Calculated properties

Crystal	System	Functional	Remark	Core-level O 1s binding-energy shift (relative to its element's mean in the defect-free film) [eV]
a-GaZnO (Ga:Zn = 1:1)	O atom (neighbours Ga at 1.85 Å (which has 4 O), Ga at 2.00 Å (6 O), Zn at 2.04 Å (4 O), Zn at 2.18 Å (3 O); 2.87 Å from the defect) at an O vacancy (charge 0; the missing O was bonded to 1 Ga and 2 Zn; nearest metals Zn at 1.4 Å, Ga at 1.7 Å, Zn at 1.9 Å, Ga at 3.1 Å and Ga at 3.4 Å)	LAK ΔSCF on r2SCAN geometries	not checked against measurements; a learned potential made the glass	0.13